First-principles data

cobalt (#194), brittle cleavage along a (0001) sheet of Re solutes occupying Co lattice sites, rhenium sheet concentration 4.78/nm², equivalent to 1 in every 4 primitive planar cells, neutral supercell, split at an interlayer distance of 1.98 Å
functional: r2SCAN+rVV10 on rescaled PBEsol geometries
remark: the same calculation in PBEsol missed its lab check
segregation energy per Re atom from the bulk to the relaxed fracture surface (negative for an embrittler): 0.34 eV
relative shift of the relaxed separation work from the pure-crystal value: 5.0 %